Computed values

Within DD-PBE0 on HSE06 geometries, a pair made of N incorporated on the O sublattice and Zn incorporated on the In sublattice in cubic In₂O₃ (charge +2, spin 1, on the In site with 6 O at a mean 2.19 Å, about C1 symmetry, nucleus: In with 5 O at 2.10 to 2.17 Å, 3.35 Å from the atom with the most spin) (remark: the isotropic part lacks core polarization) is found to have an isotropic hyperfine coupling constant a_iso for ¹¹⁵In of 13.7 MHz and a b(¹¹⁵In) (A∥ = a + 2b) of 2.99 MHz.